formula, symmetry, case, functional, average distance d_avg from Ge to the 4 nearest atoms [angstrom], average distance d_avg from Si to the 4 nearest atoms [angstrom]
ordered Sn0.25Si0.375Ge0.375, P2_1, 2 + 2 superlattice, DFT (PBE), 2.547, 2.474